Computed values

When the reaction Ni* + 2 H(Me2amd)(g) → Ni vacancy holding 2 H + Ni(Me2amd)2(g) (Me2amd = N,N'-dimethylacetamidinate) at a top Ni atom (originally bonded to 5 O) on NiO (100) surface, no adsorbates (1.38 nm² supercell) is calculated with HSE06-D3(BJ)//r2SCAN+rVV10 (remark: r2SCAN+rVV10 missed its lab check on which materials etch), the overall reaction energy per atom removed is 1.30 eV. We ran r2SCAN+rVV10 on wurtzite-type AlN with calcium substituted on 12.5% and silicon on 12.5% of the cation sites (unstressed, one Al$_{36}$Ca$_{6}$Si$_{6}$N$_{48}$ SQS, uniform polarity inversion across the flat-layer hexagonal state) (remark: not checked against measurements) and found that its switching barrier is 273.7 meV per formula unit, its energy of the reversed state relative to the start, with the dopants left in place is -7.2 meV per formula unit and its spontaneous polarization (half the charge switched along c) is 129.8 μC/cm². We ran r2SCAN on r2SCAN+rVV10 geometries on a Hf atom (in C6H16HfN2; bonded to 2 N, and to 3 O of the surface) of the adsorbed product of the step O-H* + O-Hf(NEtMe)3* → (O)2Hf(NEtMe)2* + HNEtMe (earlier: Hf(NEtMe)4 binds at O-H and loses NEtMe as HNEtMe) on hydroxylated (0001) slab of hexagonal La$_{2}$O$_{3}$ (OH coverage: 10.0 nm⁻²) (surface concentration Γ = 0.83 nm⁻²) (remark: one of several forms of this termination; the surface is metastable, as it has a lower form; the product may have lower forms) and found that its Bader charge of Hf (ground state) is 2.44 e. When a single Ru adatom on the Ru/W(110) surface alloy with 25% Ru in the top layer is calculated with RPBE (remark: the same calculation in r2SCAN+rVV10 missed its lab check on metal adatoms; the added element's arrangement is assumed), the adsorption energy from the free atom (negative if bound) is -6.063 eV. We ran r²SCAN on an O atom (bonded to 2 In and 1 Zn at 1.92 to 2.15 Å) in amorphous multicomponent oxide with In, Ga and Zn cations in a mole ratio of 3:1:1 (non-defective cell, melt-quench realization 1) (remark: such values missed their lab check; a learned potential made the glass) and found that its quadrupole coupling C_Q of ¹⁷O is 4.93 MHz and its field-gradient asymmetry η is 0.69. We ran HSE06 ΔSCF on r2SCAN geometries on an O atom (of a hydroxyl; neighbours In at 2.19 Å (which has 6 O), In at 2.20 Å (6 O); H at 0.965 Å; 0.97 Å from the defect) at interstitial H (charge +1; as a hydroxyl; nearest metals In at 2.7 Å, In at 2.7 Å, Ga at 2.9 Å, In at 3.6 Å and Ga at 4.0 Å) in amorphous InGaZnO4 of low density (5.53 g/cm³) (remark: a learned potential made the glass; without the cell's charged background, about 0.2 eV higher per unit of positive charge) and found that its core-level O 1s binding-energy shift (relative to its element's mean in the defect-free film) is 1.11 eV. When a capacitor at V = 0 (film: wurtzite Al$_{0.67}$Sc$_{0.33}$N (0001), both electrodes: HfN (111) with N termination) (8 cation layers thick, ordered alloy with zigzag minority-cation chains, rock-salt HfN strained to match the film, abrupt single-domain model, interface with the polarization pointing toward it) is calculated with r2SCAN+rVV10 (remark: not checked against measurements; an electrode reconstructed), the distance from the film's outermost cations to the electrode's first plane is 1.99 Å, the buckling of the electrode's first plane is 0.03 Å, the Bader charge of the nearer half of the electrode is -4.84 e/nm², the mean Bader charge of the film's outermost N is -2.22 e and the greatest height of the film's N beyond its outermost cations is -0.45 Å. When the aqueous conversion of [Cu(S2O3)(H2O)3]⁻ (tetrahedral, singlet, ligand bound by 1 S) to [Cu(S2O3)(H2O)2]⁻ (T-shaped, singlet, ligand bound by 1 S) (balanced by liquid water; ligand, in any protonation state: thiosulfate) is calculated with ωB97M-V/SMD//B3LYP-D4 with 12 explicit outer waters and a learned potential's vibrations (remark: not checked against measurements; unsure by about 10 kJ/mol), the standard Gibbs energy change at 25 °C is 4.0 kJ/mol. We ran PBE0-D3(BJ) on r2SCAN+rVV10 geometries on one CH4 molecule in a-SiOCN containing 11 at.% H (Si$_{40}$O$_{40}$N$_{18}$C$_{10}$H$_{14}$ cell) (lowest-energy site in one cell, centered 2.76 Å from the nearest atom of the pristine glass, shortest H–H contact 2.38 Å) (remark: not checked against measurements; the glass is a bond-switching model) and found that its solution energy (from the free gas, negative if bound) is -0.34 eV. We ran r²SCAN on interstitial Ni in Ta2C [P-3m1] and found that its Bader charge of Ni is -1.58 e, its magnetic moment of Ni is 0.0 μB, its relaxation volume is 14.0 Å³, its shortest Ni-Ta distance is 2.26 Å and its shortest Ni-C distance is 2.51 Å. We ran r2SCAN+rVV10 on rutile TiO2 with 1 Sc for Ti and 1 F for O in 8 formula units (lowest arrangement found, stress-free, space group Imm2) (remark: not checked against measurements) and found that its effective coordination number of Ti is 5.7, its largest displacement of Ti from its ideal site is 0.18 Å, its largest displacement of F from its ideal site is 0.01 Å and its largest displacement of O from its ideal site is 0.12 Å. We ran r2SCAN+rVV10 on wurtzite GaN with Si on 12.5% of the cation sites and compensating vacancies on 4.17% of the cation sites (stress-free, one quasi-random Ga40Si6N48 cell) and found that its mean Born effective charge of Ga (perpendicular to c) is 2.65 e, its mean Born effective charge of Ga (along c) is 2.77 e, its mean Born effective charge of Si (perpendicular to c) is 3.13 e, its mean Born effective charge of Si (along c) is 3.24 e, its mean Born effective charge of N (perpendicular to c) is -2.60 e and its mean Born effective charge of N (along c) is -2.71 e. When a neutral Al atom on Si's site in H-covered (0001) face of 4H-SiC (0.98 nm² supercell) is calculated with rev-vdW-DF2//r2SCAN+rVV10 (remark: r2SCAN+rVV10 missed its lab check), the segregation energy from the fifth atomic layer to the top atomic layer (negative if favourable) is 0.35 eV, the segregation energy from the fifth atomic layer to the third atomic layer (negative if favourable) is 0.02 eV and the segregation energy from the fifth atomic layer to the top atomic layer, with that site's H gone to the gas as ½ H2 (negative if favourable) is -0.51 eV. We ran r2SCAN+rVV10 on N$_{2}$H$_{4}$ adsorbed at the bare (0001) face of α-Al$_{2}$O$_{3}$ (intact molecule, surface coverage 0.73 nm^-2) and found that its shortest bond from adsorbate N to surface Al is 1.96 Å, its largest change in N-N bond length on adsorption is 0.041 Å and its largest change in N-H bond length on adsorption is 0.012 Å. We ran RPBE//rev-vdW-DF2 on splitting of Rh(C$_{2}$H$_{5}$)F$_{3}$* into RhF$_{3}$* + C$_{2}$H$_{5}$* on the mixed aluminum/rhodium-terminated RhAl(110) surface and found that its activation barrier from the adsorbed reactant is 1.26 eV. We ran r2SCAN+rVV10 on one Ti atom on defect-free freestanding single-layer 1H-WS$_{2}$ (landing site, 81 atoms in the sheet supercell) and found that its highest filled level relative to the vacuum (on the atom's side) is -3.85 eV and its lowest empty level relative to the vacuum (on the atom's side) is -3.51 eV. When interstitial C near SiO$_{2}$ on the (0001) and (000-1) faces of 4H-SiC (6.8 Å into the 4H-SiC from interface 1, the Si face, (0001), of 4H-SiC against SiO2, bonded to 1 C + 2 Si at charge +2, bonded to 1 C + 3 Si at charge -2, Fermi level at the VBM of 4H-SiC, against graphite) is calculated with HISS (remark: one site in one model; a lower state of another sort isn't counted; not checked against measurements), the formation energy (charge +2) is 3.61 eV. When Ni(111) + 6.4 Cl/nm² (adsorbed on the bare surface) (0.62 nm² supercell) is calculated with r2SCAN+rVV10, the mean Bader charge (added Cl bonded to 3 Ni, in an fcc hollow) is -0.50 e and the mean Cl-Ni bond length (added Cl bonded to 3 Ni, in an fcc hollow) is 2.309 Å. When the etch step (*N)2(*NH)SiCl + HF(g) → (*N)2(*NH)SiF + HCl(g) (HF replacing Cl) on β-Si$_{3}$N$_{4}$(0001) with surface group densities of 6.0 nm⁻² for NH$_{2}$ and 6.0 nm⁻² for NH (cell area 1.50 nm²) is calculated with r2SCAN+rVV10 (remark: charges from the smooth valence density), the Bader charge of the reacting Si atom at the transition state is 2.95 e, the Bader charge of the reacting Cl atom at the transition state is -0.74 e, the Bader charge of the reacting F atom at the transition state is -0.82 e and the Bader charge of the reacting H atom at the transition state is 0.71 e. When the gas-phase reaction WPhF5 → WF5 + Ph is calculated with a collision-limit estimate on PBE0-D3(BJ) (remark: not checked against measurements), the log10 of an upper bound on the high-pressure rate constant in s⁻¹ (200 °C) is -6.3, the log10 of an upper bound on the high-pressure rate constant in s⁻¹ (300 °C) is -1.8 and the log10 of an upper bound on the high-pressure rate constant in s⁻¹ (400 °C) is 1.4. When the reaction Si-F + NH3 → Si-NH2 + HF of one molecule with one Si-F bond in FSG (SiOF) with 7 at.% F (modeled as Si$_{36}$F$_{8}$O$_{68}$) (at one 1.58 Å bond picked as typical, with the attacked Si bonded to F at 1.58, O at 1.61, O at 1.61 and O at 1.61 Å, and the leaving F to 1 Si, before the molecule comes) is calculated with r2SCAN+rVV10 (remark: the glass is a bond-switching model), the Bader charge of the attacked Si is 3.28 e and the Bader charge of the leaving F is -0.84 e. When Lu,Ta:HfO$_{2}$, orthorhombic Pbcn, 6.25% Lu + 6.25% Ta on cation sites (zero external stress, random alloy modelled by one Hf$_{28}$Lu$_{2}$Ta$_{2}$O$_{64}$ SQS) is calculated with HSE06 on r2SCAN+rVV10 geometries (remark: not checked against measurements), the highest filled level relative to the polar Pca21 phase's (aligned at the anions) is -0.36 eV and the lowest empty level relative to the polar Pca21 phase's (aligned at the anions) is 0.16 eV. When gaseous BCl3(thf) (name: trichloro(tetrahydrofuran)boron) is calculated with ωB97M-V//ωB97X-D3(BJ), the C 2p share of the extra electron's orbital in the rearranged anion is 86 %, the H 1s share of the extra electron's orbital in the rearranged anion is 5 %, the O 2p share of the extra electron's orbital in the rearranged anion is 5 % and the root-mean-square radius of the extra electron's orbital in the rearranged anion is 1.7 Å. We ran r²SCAN on Au$_{i}$ in w-AlN and found that its distance from the Au atom to its nearest neighbour, N (charge +2) is 1.98 Å, its distance from the Au atom to its nearest neighbour, N (charge +1) is 1.98 Å, its distance from the Au atom to its nearest neighbour, N (charge 0) is 2.07 Å and its distance from the Au atom to its nearest neighbour, N (charge -1) is 2.14 Å.